Simulation summary

| Crystal | Symmetry | Case | Functional | Electron affinity [eV] |
|---|---|---|---|---|
| RbSbF3Br(0 1 0) surface | P-1, #2 | d_slab = 6.8 Å | HISS | 1.6 |
| BaAuSbTe3(0 1 0) surface | P2_1/m, #11 | d_slab = 11.1 Å | HSEsol | 3.5 |